First-principles data

With r2SCAN+rVV10, we obtain for BaTl<sub>2</sub>F<sub>4</sub> in I4/mmm a calculated offset of the lowest direct gap above the band gap E<sub>g</sub> in a free-standing single layer of 0.32 eV, a single-layer E<sub>vac</sub> − E<sub>VBM</sub> (E<sub>vac</sub> − E<sub>F</sub> for a metal) of 6.10 eV, a vacuum level difference across the freestanding monolayer of 0.00 eV, a calculated E<sub>g</sub>(monolayer) − E<sub>g</sub>(bulk) of 0.92 eV and a total magnetic moment per area of an isolated single layer of 0 μB per nm². With r2SCAN+D4, we obtain for Ge3Si2Te5 in Cm a calculated offset of the lowest direct gap above the band gap E<sub>g</sub> in a free-standing single layer of 0.09 eV, a single-layer E<sub>vac</sub> − E<sub>VBM</sub> (E<sub>vac</sub> − E<sub>F</sub> for a metal) of 5.58 eV, a vacuum level difference across the freestanding monolayer of 0.18 eV, a calculated E<sub>g</sub>(monolayer) − E<sub>g</sub>(bulk) of 1.72 eV and a total magnetic moment per area of an isolated single layer of 0 μB per nm². With r2SCAN+rVV10, we obtain for MgAl2Te4 in R-3m a calculated offset of the lowest direct gap above the band gap E<sub>g</sub> in a free-standing single layer of 0.04 eV, a single-layer E<sub>vac</sub> − E<sub>VBM</sub> (E<sub>vac</sub> − E<sub>F</sub> for a metal) of 4.67 eV, a vacuum level difference across the freestanding monolayer of 0.00 eV, a calculated E<sub>g</sub>(monolayer) − E<sub>g</sub>(bulk) of 0.14 eV and a total magnetic moment per area of an isolated single layer of 0 μB per nm². With r2SCAN+rVV10, we obtain for BSe in R3m a calculated offset of the lowest direct gap above the band gap E<sub>g</sub> in a free-standing single layer of 0.63 eV, a single-layer E<sub>vac</sub> − E<sub>VBM</sub> (E<sub>vac</sub> − E<sub>F</sub> for a metal) of 5.88 eV, a vacuum level difference across the freestanding monolayer of 0.00 eV, a calculated E<sub>g</sub>(monolayer) − E<sub>g</sub>(bulk) of 0.93 eV and a total magnetic moment per area of an isolated single layer of 0 μB per nm². With DFT (r2SCAN), we obtain for PdPBr in Cmcm a calculated offset of the lowest direct gap above the band gap E<sub>g</sub> in a free-standing single layer of 0.00 eV, a single-layer E<sub>vac</sub> − E<sub>VBM</sub> (E<sub>vac</sub> − E<sub>F</sub> for a metal) of 6.15 eV, a vacuum level difference across the freestanding monolayer of 0.00 eV, a calculated E<sub>g</sub>(monolayer) − E<sub>g</sub>(bulk) of 0.11 eV and a total magnetic moment per area of an isolated single layer of 0 μB per nm². Calculations on orthorhombic germanium monosulfide in Pnma with r2SCAN+D4 yield a calculated offset of the lowest direct gap above the band gap E<sub>g</sub> in a free-standing single layer of 0.00 eV, a single-layer E<sub>vac</sub> − E<sub>VBM</sub> (E<sub>vac</sub> − E<sub>F</sub> for a metal) of 5.32 eV, a vacuum level difference across the freestanding monolayer of 0.00 eV, a calculated E<sub>g</sub>(monolayer) − E<sub>g</sub>(bulk) of 0.68 eV and a total magnetic moment per area of an isolated single layer of 0 μB per nm². With r2SCAN+rVV10, we obtain for matlockite-type bismuth oxide iodide a calculated offset of the lowest direct gap above the band gap E<sub>g</sub> in a free-standing single layer of 0.42 eV, a single-layer E<sub>vac</sub> − E<sub>VBM</sub> (E<sub>vac</sub> − E<sub>F</sub> for a metal) of 6.59 eV, a vacuum level difference across the freestanding monolayer of 0.00 eV, a calculated E<sub>g</sub>(monolayer) − E<sub>g</sub>(bulk) of 0.02 eV and a total magnetic moment per area of an isolated single layer of 0 μB per nm². With vdW-DF-cx, we obtain for BeGeCl<sub>4</sub> in P2<sub>1</sub>/m a calculated offset of the lowest direct gap above the band gap E<sub>g</sub> in a free-standing single layer of 0.12 eV, a single-layer E<sub>vac</sub> − E<sub>VBM</sub> (E<sub>vac</sub> − E<sub>F</sub> for a metal) of 6.80 eV, a vacuum level difference across the freestanding monolayer of 0.00 eV, a calculated E<sub>g</sub>(monolayer) − E<sub>g</sub>(bulk) of -0.13 eV and a total magnetic moment per area of an isolated single layer of 0 μB per nm².